- CuCdAlTe3 (No. 8), (010)-oriented surface, 8.7 Å thick film: r2SCAN+D3(BJ)-ATM computed direct band gap 1.511 eV
- Sn2SbSe4 (No. 43), (100)-oriented surface, 10.4 Å thick film: DFT (PBEsol) N(E) within ~0.2 eV of EF 0.316 states/eV per atom
- YbAl2Ge2 (No. 164), (0001)-oriented surface, 13.5 Å thick film: DFT (PBEsol) surface energy per unit area 1.0 J m⁻²
- RbK5As2 (No. 156), (11-20)-oriented surface, 11.5 Å thick film: r2SCAN meta-GGA surface energy per unit area 0.3 J m⁻²
- MgHf2Zr (No. 99), magnesium-site indium, 1-in-9 replacement: BLYP N(E) within ~0.4 eV of EF 0.944 states/eV per atom
- Mo3S5Te, neutral missing molybdenum atom (next to 5 S and 1 Te) in a sheet, 27-atom supercell, elemental reference states: SevenNet-l3i5 (machine-learned potential) formation enthalpy 4.4 eV
- Ti3InN (R-3m), Ag substituting for Ti, 1 in 21: r2SCAN meta-GGA ΔE_sub 2.1 eV
- Li2ReO3 (No. 167): HSE12 maximum spin magnetic moment on a single atom 1.863 μB
- CsRb2Ag3As2 (R-3m): WC mixing enthalpy with respect to R-3m Cs3Ag3As2 and R-3m Rb3Ag3As2 -13.68 meV/atom
- 1T-stannic sulfide: r2SCAN+D3(BJ) (remark: doubtful) direction-averaged hole mass mh (harmonic mean) 1.068 m_0
- Mg2FeGa3 (Cmcm): PBEsol+DMFT computed band gap Eg 0.0 eV
- YGe2NbO6 (No. 38): SevenNet-l3i5+D3(BJ) (machine-learned potential) min. optical phonon freq. at Γ (imag. as negative) 57.53 cm-1